1. NpAm₂O₆ in P3̄m1: r2SCAN+U shortest Np–O bond length 2.32 Å, shortest Am–O bond length 2.33 Å